DFT results

Q: What does r2SCAN+rVV10//rev-vdW-DF2 give for the dissociation of adsorbed AlH(CH3)2 into adsorbed Al(CH3)2 and H on CH3-precovered Al/Ni-terminated NiAl(110) (5.3 CH3/nm²) (cell cross-section 0.94 nm^2) (remark: this method puts whole depositions too far uphill)?
A: The reaction energy for separately adsorbed reactants and products is -0.05 eV.

Q: What does rev-vdW-DF2 give for the reaction Rh(CH2CHCH2)(CO)2* → Rh(CH2CHCH)(CO)2* + H* on Rh(100) (remark: this method puts whole depositions too far uphill)?
A: The reaction energy for separately adsorbed reactants and products is -0.23 eV.

Task: estimate the rev-vdW-DF2//r2SCAN+rVV10 result for the etch step *RuCl3 + *Cl → RuCl4(g) (the Ru is an adatom, and takes Cl from the terrace) on Ru(10-10) at a terrace loading of 6.5 Cl/nm² (0.92 nm^2 surface supercell) (remark: not checked against measurements; a structure isn't fully relaxed; its electronic state is in doubt; r2SCAN+rVV10's magnetism here may be an artefact; the open-shell product is less sure).
Answer: ΔE_rxn (to separated products) 5.63 eV and reaction energy of the product desorption step 5.51 eV

Q: What does HSE06-D3(BJ)//r2SCAN+rVV10 give for the etch step F2(g) → F (on a further Ge and a further Si) + F (on the site's own Si), with the surface's Ge-Si parted (the first reaction of F2 near the Si-Ge dimer bond of (*GeH)(*Si)2SiH) on Si0.5Ge0.5(100)-(2×1):H (one H per dimer atom) (at a site with one Si that starts bonded to H at 1.49, Si at 2.35, Si at 2.36 and Ge at 2.46 Å, 1.22 nm² cell) (remark: not checked against measurements; one random arrangement of the alloy)?
A: The ΔE_rxn from isolated reactants to product is -5.66 eV.

Q: What does r2SCAN+rVV10 give for the reaction AlMe3 → AlMe2* + Me* (dissociative adsorption) on bare Cu2O(111) (slab area 1.24 nm² per cell) (remark: not checked against measurements; the reference surface relaxed to a lower form)?
A: The reaction energy ΔEr with respect to the isolated reactants is -3.04 eV.

Task: estimate the rev-vdW-DF2 result for the formation of SiI2* and iPr-amd* from SiI2N(C(CH3)(NCH(CH3)2))(CH(CH3)2)* on the CoSi2(110) surface terminated by Co and Si atoms (iPr-amd: N,N'-diisopropylacetamidinate) (remark: not checked against measurements; an adsorbate has partly split).
Answer: reaction energy for separately adsorbed reactants and products -0.41 eV

Q: What does optB88-vdW//rev-vdW-DF2 give for the surface reaction SiH4* + F* ⟶ SiH3* + HF* over a ZrSi2(021) slab with Si termination, in the c < a < b axis setting (remark: not checked against measurements)?
A: The reaction energy for separately adsorbed reactants and products is 0.37 eV.

Task: estimate the r2SCAN+rVV10//rev-vdW-DF2 result for the reaction HfCp2Cl2* + H* → HfCpCl2* + CpH* on Si-terminated HfSi(210) (axes b < c < a) (remark: this method puts whole depositions too far uphill).
Answer: reaction energy for separately adsorbed reactants and products -0.13 eV

Q: What does rev-vdW-DF2 give for the reaction CH2CN* → CHCN* + H* on Hf/N-terminated HfN(100) (remark: not checked against measurements)?
A: The reaction energy for separately adsorbed reactants and products is 0.14 eV.

Task: estimate the r2SCAN+rVV10//rev-vdW-DF2 result for scission of surface-bound Al(C2H5)2Cl into surface-bound Al(C2H5)Cl and C2H5 on the Al/Ru termination of RuAl(110) (remark: this method puts whole depositions too far uphill; the slab's lower magnetic state isn't used).
Answer: reaction energy for separately adsorbed reactants and products -0.24 eV

Q: What does HSE06-D3(BJ)//r2SCAN+rVV10 give for the ligand transfer Cl* + CH3COOH → CH3COO* + HCl, which hands CH3COO to a top Cu atom (originally bonded to 3 Cl) on (110) CuCl surface (1.60 nm^2 surface supercell) (remark: not checked against measurements; the ligand ends on another atom; the product has a lower form; the whole slab distorted, so it may not be the real surface)?
A: The energy of the separated products relative to the separated reactants is 1.21 eV.

Task: estimate the rev-vdW-DF2 result for *CH2CHCH2O + *O → *CH2CHCHO + *OH on Ni(111) (remark: not checked against measurements).
Answer: reaction energy for separately adsorbed reactants and products -0.21 eV

Q: What does RPBE//rev-vdW-DF2 give for the reaction Si2H6* → SiH3SiH2* + H* on Si-terminated MnP-type RhSi(011) (axes b < a < c) precovered with 4.4 CH2CHCH2 per nm² (1.58 nm² cell) (remark: not checked against measurements; an adsorbed state may be short-lived; the layer rearranges into a higher form than its reference, and a lower one may exist)?
A: The reaction energy for separately adsorbed reactants and products is -0.10 eV.

Task: estimate the r2SCAN+rVV10 result for the ligand transfer F* + AlCl2(CH3) → Cl* + AlFCl(CH3), which hands Cl to a top Hf atom (originally bonded to 5 F and 3 O) on fluorinated m-HfO2(-111) with 18.3 F/nm² (1.31 nm^2 surface supercell) (remark: not checked against measurements; other bonds change too; the starting site has a lower form; the surface is metastable, as it has a lower form).
Answer: reaction energy from the most strongly bound state found to the separated products 2.14 eV

Task: estimate the RPBE//r2SCAN+rVV10 result for the etch step *Zn + *SH + HCl(g) → *Zn-Cl + H2S(g) (HCl turning SH into H2S; once the site has reacted with 1 HCl) on zinc-blende-structure ZnS(110), clean (1.22 nm^2 surface supercell) (remark: not checked against measurements; the product is barely a minimum).
Answer: energy of reaction from the isolated reactants to the adsorbed products, without desorption 0.69 eV

Task: estimate the RPBE//rev-vdW-DF2 result for SiHCl* dissociation to SiH* + Cl* on the Ti5Si3(0001) surface exposing both Si and Ti (remark: not checked against measurements; the program warned about an electronic state).
Answer: reaction energy for separately adsorbed reactants and products -0.89 eV

Q: What does RPBE//rev-vdW-DF2 give for O atom transfer from adsorbed CH2C(O)CHC to the Al-terminated Ni2Al3(10-11) surface, leaving CH2CCHC* (remark: not checked against measurements)?
A: The reaction energy for separately adsorbed reactants and products is -0.61 eV.

Q: What does r2SCAN+rVV10//rev-vdW-DF2 give for the formation of CH2* and O* from HCHO* on the Ir(111) slab with EtCp preadsorbed at a surface density of 1.9 nm⁻² (cell cross-section 1.61 nm^2) (remark: not checked against measurements; an adsorbed state may be short-lived)?
A: The reaction energy for separately adsorbed reactants and products is -0.19 eV.

Task: estimate the r2SCAN+rVV10 result for the reaction TiCl3* → TiCl2* + Cl* (further dissociation; following TiCl4 → TiCl3* + Cl*; the grafted Ti is bonded to three Pt of the surface) on bare Pt(111) (1.07 nm² cell) (remark: not checked against measurements; its electronic state is in doubt).
Answer: energy change of the reaction 0.36 eV and ΔEr (product at best site found) 0.25 eV

Task: estimate the RPBE//rev-vdW-DF2 result for the reaction CH4* → CH3* + H* on Al/Rh-terminated RhAl(110) precovered with 7.9 CH3 per nm² (cell cross-section 1.01 nm^2) (remark: not checked against measurements).
Answer: reaction energy for separately adsorbed reactants and products 2.42 eV

Q: What does r2SCAN+rVV10 give for the etch step *YF + *O + HF(g) + HF(g) → *YF-F + *O-H + HF(g) (HF splitting its H-F bond over YF and O, with a second HF as the proton's relay) on fluorinated bixbyite Y2O3(111), with 3.1 bridging F per nm² (at a site with one Y that starts bonded to O at 2.21, O at 2.27, O at 2.30, O at 2.32, O at 2.34 and F at 2.40 Å, 1.94 nm² cell) (remark: not checked against measurements)?
A: The E_rxn (non-interacting products minus non-interacting reactants) is -1.59 eV, the net energy change from separated reactants to separated products at the best site located is -1.73 eV, the ΔE_rxn from isolated reactants to adsorbed products (before desorption) is -2.36 eV and the energy required to desorb the volatile reaction product is 0.77 eV.

Task: estimate the optB88-vdW//rev-vdW-DF2 result for the reaction CH3N(CH3)CH2C(CH3)O* → CH3N(CH3)CHC(CH3)O* + H* on Al/Cu-terminated η2-CuAl(001) (axes b < c < a) (remark: not checked against measurements).
Answer: reaction energy for separately adsorbed reactants and products 0.25 eV

Q: What does r2SCAN+rVV10 give for the etch step (*Ge)(*GeH)GeCl2 + Cl2(g) → (*GeH)GeCl3 + *GeCl (Cl2 breaking the Ge-Ge back bond; once the site has reacted with 1 HCl) on Ge(110), with one H on each top Ge atom (1.36 nm² cell) (remark: not checked against measurements)?
A: The reaction energy referenced to the separated reactants is -3.54 eV.

Task: estimate the optB88-vdW//rev-vdW-DF2 result for the surface reaction AlCl2I* → AlCl2* + I* over θ-CuAl2(101) (Al/Cu termination) (remark: this method puts whole depositions too far uphill).
Answer: reaction energy for separately adsorbed reactants and products -0.11 eV

Task: estimate the HSE06-D3(BJ)//r2SCAN+rVV10 with a ωB97M-V cluster correction result for the reaction N-H* + N-B(NH2)2* → (N)2B(NH2)* + NH3 (condensation; following N-H* + BCl3 → N-BCl2* + HCl and then N-BCl2* + NH3 → N-BCl(NH2)* + HCl and then N-BCl(NH2)* + NH3 → N-B(NH2)2* + HCl; the grafted B is bonded to one NH of the surface) on NH2/NH-terminated β-Si3N4(0001) (6.0 and 6.0 nm⁻², respectively) (slab area 1.50 nm² per cell) (remark: not checked against measurements).
Answer: reaction energy ΔE with the products at infinite separation 1.04 eV and reaction energy with the products still adsorbed 1.16 eV

Task: estimate the RPBE//rev-vdW-DF2 result for H atom transfer from adsorbed CH3O to the Si-terminated Mo5Si3(110) surface, leaving HCHO* (remark: not checked against measurements).
Answer: reaction energy for separately adsorbed reactants and products 0.20 eV

Task: estimate the optB88-vdW//rev-vdW-DF2 result for the reaction Al(C2H5)(MeCp)* → Al(MeCp)* + C2H5* on Al-terminated D023-ZrAl3(110) (remark: this method puts whole depositions too far uphill).
Answer: reaction energy for separately adsorbed reactants and products -0.08 eV

Task: estimate the ωB97M-V//r2SCAN+rVV10 result for the etch step *OH + *OH → *O + H2O(g) (H2O forming from OH and a neighbouring OH; once the site has reacted with 2 HBr) on bare NiO(100) (1.38 nm² cell) (remark: not checked against measurements; no Hubbard U; the initial surface may have a lower form).
Answer: surface reaction energy before product desorption 1.54 eV

Task: estimate the r2SCAN+rVV10//rev-vdW-DF2 result for oxygen transfer from adsorbed MoOBr to the Si-terminated (10-11) surface of hexagonal MoSi2 to form adsorbed MoBr (remark: this method puts whole depositions too far uphill).
Answer: reaction energy for separately adsorbed reactants and products -0.18 eV

Q: What does optB88-vdW//rev-vdW-DF2 give for the decomposition of surface-bound SiH3CH3 to surface-bound SiH2CH3 and H on Si-terminated IrSi(011) (b < a < c) bearing an F precoverage of 5.1 per nm² (cell cross-section 1.57 nm^2) (remark: not checked against measurements; it may split as it lands)?
A: The reaction energy for separately adsorbed reactants and products is -1.39 eV.